Simulation summary

chalcopyrite copper gallium diselenide, Fe_{Ga}, 1-in-8 replacement / r2SCAN / net spin magnetisation per cell 5 μB / largest on-site spin moment 3.618 μB
GdMnGe2O7 in Cmme, F_{O} (next to 2 Ge), 1-in-28 replacement / r2SCAN / net spin magnetisation per cell 45 μB / largest on-site spin moment 6.931 μB
Li2B2S5 in Cmcm, Ge_{B}, 1-in-8 replacement / TASK / net spin magnetisation per cell 1 μB / largest on-site spin moment 0.199 μB
scandium indium aluminum nitride (ScIn2Al3N6) in Cm, Hg_{Al} (site 2 of 3), 1-in-9 replacement / SOGGA11 / net spin magnetisation per cell 0.990 μB / largest on-site spin moment 0.203 μB
Ca2LaFeO6 in R-3, neutral Ca-on-La antisite, 40-atom cell / optPBE-vdW (remark: not the ground state) / net spin magnetisation per cell 13 μB / largest on-site spin moment 2.331 μB
KNaCdSnS4 in I-4, Au_{Cd}, 1-in-4 replacement / r2SCAN / net spin magnetisation per cell 1 μB / largest on-site spin moment 0.315 μB
SrBeAsH in P3m1, H_{i} (q = 0), supercell size: 36 atoms / LDA (remark: doubtful) / net spin magnetisation per cell 0.363 μB / largest on-site spin moment 0.036 μB
RbHgGaF6 in P312, neutral F vacancy, 27-atom cell / r²SCAN+D3(BJ) / net spin magnetisation per cell 1 μB / largest on-site spin moment 0.293 μB